DFT results

The neutral N vacancy in Ta₄Ga₂N (Pbam) (28-atom supercell, elemental reference states) was studied in DFT-HSE06 (remark: doubtful: it includes the strain energy of another functional's geometry), where its formation energy equals 3.73 eV. Neutral N at an interstitial site in HfRh₂Ga (P4/mmm) (32-atom supercell, elemental reference states) was studied in DFT-PBEsol, where its formation energy equals 0.31 eV. VS2 (P42/mnm) was studied in DFT-PBEsol, where its N(E) within ~0.4 eV of EF equals 0.750 states/eV per atom, its stiffness matrix element C11 equals 88.55 GPa, its stiffness matrix element C12 equals 192.7 GPa, its stiffness matrix element C13 equals 65.34 GPa, its stiffness matrix element C33 equals 188.8 GPa and its stiffness matrix element C44 equals 74.69 GPa. Ti at a substitutional site (site 2 of 2) in 4H-germanium (P6₃/mmc) (substitution level 1/32) was studied in MACE-MPA-0 (machine-learned potential), where its substitution energy E_sub equals 1.50 eV.